Q: What does DFT (r2SCAN) give for ScCoSn [I4/mmm, no. 139]?
A: The formation energy is -0.4 eV per atom.

Task: estimate the r²SCAN+rVV10 result for La2IBr2 [C2/m, no. 12].
Answer: formation energy -1.7 eV per atom

Task: estimate the DFT-PBE result for SrNiGe [Pnma].
Answer: formation energy -0.5 eV per atom

Task: estimate the DFT (r2SCAN) result for InAlTe3 [Cm, no. 8].
Answer: formation energy -0.5 eV per atom

Task: estimate the DFT (r2SCAN) result for Sc3Hf6Os3PtSi [P6_3/mmc, no. 194].
Answer: formation energy -0.6 eV per atom

Task: estimate the DFT (r2SCAN) result for HfMoCr [Imma, no. 74] (without spin polarization).
Answer: formation energy 0.0 eV per atom

Q: What does r²SCAN+rVV10 give for MnVOF3 [Amm2, no. 38]?
A: The formation energy is -2.9 eV per atom.

Task: estimate the DFT (r2SCAN) result for MgNiGa [Imma, no. 74].
Answer: formation energy -0.4 eV per atom